Calculated properties

Task: estimate the the study of adsorption in HSE06 (starting from r2SCAN+rVV10's structures) result for the (0001) Zr3Te2S4 surface [P3m1] (remark: on one of two sides that nearly tie).
Answer: DFT-HSE06 adsorption energy of atomic hydrogen 0.98 eV

Task: estimate the the study of adsorption in HSE06 (starting from r2SCAN+rVV10's structures) result for the (001) facet of thorium nitride iodide (ThNI) [P4/nmm].
Answer: DFT-HSE06 adsorption energy of atomic hydrogen 2.16 eV

Q: What does the study of adsorption in HSE06 (starting from r2SCAN+rVV10's structures) give for the (111) surface of UN2 [Fm-3m]?
A: The DFT-HSE06 adsorption energy of atomic hydrogen is -1.41 eV.

Q: What does the study of adsorption in HSE06 (starting from r2SCAN's structures) give for the (010) surface of ZnBeO2 [Pna21] (slab: large)?
A: The DFT-HSE06 adsorption energy of atomic hydrogen is 1.09 eV.

Q: What does the study of adsorption in HSE06 (starting from r2SCAN's structures) give for the (10-10) wurtzite magnesium telluride surface (slab: large)?
A: The DFT-HSE06 adsorption energy of atomic hydrogen is 1.78 eV.

Task: estimate the the study of adsorption in HSE06 (starting from r2SCAN+rVV10's structures) result for the (011) surface of CuAlSnS4 [Imma].
Answer: DFT-HSE06 adsorption energy of atomic hydrogen -1.35 eV

Task: estimate the the study of adsorption in HSE06 (starting from r2SCAN's structures) result for the (101) surface of SrZrO3 [Pnma] (slab: large) (remark: at this coverage).
Answer: DFT-HSE06 adsorption energy of atomic hydrogen 0.39 eV

Task: estimate the the study of adsorption in HSE06 (starting from r2SCAN+rVV10's structures) result for the (001) Tl2ZrTe3 surface [P2_1/m] (remark: at this coverage).
Answer: DFT-HSE06 adsorption energy of atomic hydrogen 1.13 eV